HSE06 run on B8 La9 Na3 O27(10-12) (P-62m), O (out of O2B) termination above half a layer of O, LaO, OB (out of O2B) and NaLaO4B2, from the bulk band edges finished: electron affinity (EA) = 0.7 eV
HSE06 run on Fe(TeO3)F (P21/c), (011) surface, ending in F over F and TeO, from the bulk band edges finished: electron affinity (EA) = 5.1 eV
HSE06 run on strontium hexaaluminate (SrAl12O19), (10-12) slab, half a layer of Al termination above AlO, from the bulk band edges finished: electron affinity (EA) = 0.5 eV
HSE06 run on Ag3 Al1 Ga2 Se6(103) (I-4), 3 Ag termination above 3 Se, 3 Ag, 3 Se and GaAl2, from the bulk band edges finished: electron affinity (EA) = 4.3 eV
r2SCAN run on indium gallium zinc oxide (ZnInGaO4) (R3m), (11-20) slab, ZnInGaO4 termination above ZnInGaO4, from the bulk band edges finished: electron affinity (EA) = 4.3 eV
r2SCAN run on Ag1 O6 Y3(01-1) (P-1), half a layer of AgO2 termination above Y, from the bulk band edges finished: electron affinity (EA) = 4.6 eV
r2SCAN+rVV10 run on Cs2 Ge2 Se5(100) (C2/c), Se termination above Se and Cs, from the bulk band edges finished: electron affinity (EA) = 3.1 eV
r2SCAN+rVV10 run on Cd1 Cu2 Ge1 Se3 Te1(110) (Cm), half a layer of Te termination above Cd, from the bulk band edges finished: electron affinity (EA) = 4.4 eV
HSE06 run on Ba5 Bi2 O10(001) (Cc), half a layer of O termination above Ba and O, from the bulk band edges finished: electron affinity (EA) = 1.0 eV
HSE06 run on Co3(BO3)2 (Pnnm), (010) surface, ending in O over half a plane of B, 2 O and 3 Co, from the bulk band edges finished: electron affinity (EA) = 4.3 eV
r2SCAN run on In1 S4 Sc1 Zn1(001) (Imma), half a layer of Zn termination above Sc2S4, from the bulk band edges finished: electron affinity (EA) = 4.5 eV
r2SCAN run on Mo1 O5 Zr1(001) (C2/c), half a layer of Zr termination above O, from the bulk band edges finished: electron affinity (EA) = 5.6 eV
r2SCAN+rVV10 run on GeTe2 (I-42d), (101) surface, ending in half a plane of Te over Te and Ge, from the bulk band edges finished: electron affinity (EA) = 4.5 eV
r2SCAN+rVV10 run on In3SbS6 (P21/m), (100) surface, ending in 2 S over In, from the bulk band edges finished: electron affinity (EA) = 3.9 eV
r2SCAN run on palladium(II) oxychloride (Pd2OCl2) (I41/amd), (001) slab, half a layer of Pd termination above Cl, from the bulk band edges finished: electron affinity (EA) = 6.1 eV
r2SCAN+rVV10 run on Cd2SeS (P3m1), (10-10) surface, ending in CdS over CdSe, from the bulk band edges finished: electron affinity (EA) = 4.8 eV
r2SCAN run on Ni1 P4 Si3(001) (I-42m), NiSi termination above 2 P, from the bulk band edges finished: electron affinity (EA) = 4.0 eV
HSE06 run on weberite-type La3TaO7 (Cmcm), (110) surface, ending in half a plane of O over O, from the bulk band edges finished: electron affinity (EA) = 1.3 eV
HSE06 run on Cd3BeS4 (I-42m), (001) surface, ending in half a plane of Cd over 2 S, from the bulk band edges finished: electron affinity (EA) = 3.3 eV
HSE06 run on Ca1 Cu2 O4(001) (Pmna), half a layer of O termination above Cu, from the bulk band edges finished: electron affinity (EA) = 5.6 eV
r2SCAN run on Ba3 Ho4 O9(10-11) (R32), O termination above O and Ba, from the bulk band edges (remark: 4f levels left out) finished: electron affinity (EA) = 0.9 eV
HSE06 run on ordered In0.5Al0.5Cl2(001) (Pnma), Cl termination above Cl and 2 Cl, from the bulk band edges finished: electron affinity (EA) = 2.8 eV
r2SCAN run on Ca2 Ge3 O8(100) (C2/m), Ca termination above 4 O, from the bulk band edges finished: electron affinity (EA) = -0.5 eV
HSE06 run on Bi4 F2 O1 Sr8(103) (I4/mmm), SrO termination above Sr, from the bulk band edges finished: electron affinity (EA) = 0.9 eV
HSE06 run on Gd2 O11 Ti4(10-1) (C2/c), O termination above O and Gd, from the bulk band edges finished: electron affinity (EA) = 3.4 eV
HSE06 run on ordered MgTe0.8Se0.2(10-10) (P3m1), Mg5Te5 termination above Mg5Te3Se2, from the bulk band edges finished: electron affinity (EA) = 3.7 eV
HSE06 run on Te2O5 (P21), (102) surface, ending in TeO over 3 O, from the bulk band edges finished: electron affinity (EA) = 4.7 eV
HSE06 run on Cu4TiS4 (I-42m), (102) surface, ending in Cu4TiS4 over Cu4TiS4, from the bulk band edges finished: electron affinity (EA) = 3.3 eV
HSE06 run on As1 O5 P1(011) (P212121), O termination above O, P and 2 O, from the bulk band edges finished: electron affinity (EA) = 5.2 eV
HSE06 run on O8 Pb1 Se2 Tl2(11-20) (R-3m), 2 O termination above Tl2PbSe2O4, from the bulk band edges finished: electron affinity (EA) = 2.8 eV
r2SCAN+rVV10 run on Ga2 Se4 Te1(101) (I4/m), Se termination above Ga, from the bulk band edges finished: electron affinity (EA) = 4.1 eV
HSE06 run on Ba1 Mn3 O12 P3(110) (Imma), half a layer of Mn termination above O, from the bulk band edges finished: electron affinity (EA) = 5.0 eV